compound  space group  system  functional  remark  spin-up minus spin-down electron count in the atom's Voronoi cell [electrons]
monoclinic HfO2  P21/c  aluminum-silicon pair (Al_Hf–Si_Hf), charge 0, spin 1/2, about C1 symmetry, nucleus: Si with 4 O at 1.64 to 1.66 Å, part of the defect, 2.87 Å from the atom with the most spin  DD-PBE0 on HSE06 geometries  a lower, rearranged state exists  -0.005
4H-SiC  P63mc  Ca on Si's site, 4H polytype, charge +1, spin 3/2, on the quasi-cubic site of Si, about Cs symmetry, nucleus: Si with 4 C at 1.86 to 1.89 Å, 1.86 Å from the atom with the most spin, mean of 6 alike  DD-PBE0 on HSE06 geometries  a state with opposed spins is lower; the ground state is unsure  0.003
diamond cubic Si  -  gold-gallium pair (Au_Si–Ga_Si), charge -1, spin 1/2, about Cs symmetry, nucleus: Si with 4 Si at 2.32 to 2.36 Å, 4.69 Å from the atom with the most spin, mean of 2 alike  PBEsol on HSE06 geometries  -  0.016
HfZrO4  Pc  fluorine-fluorine pair (F_O–F_O), polar orthorhombic phase, Hf and Zr in alternate (001) planes, charge +1, spin 1/2, on the O site with 1 Hf and 2 Zr at a mean 2.11 Å and the O site with 2 Hf and 1 Zr at a mean 2.11 Å, about C1 symmetry, nucleus: Zr with 5 O at 2.13 to 2.22 Å and 2 F at 2.18 to 2.33 Å, with the most spin  DD-PBE0 on HSE06 geometries  this charge is never the stable one  0.516